{"formula": "LaMgPd₂P₂", "sg": "P3̄m1", "xc": "DFT-r2SCAN", "plasma energy (a) [eV]": 4.4, "plasma energy (c) [eV]": 2.2}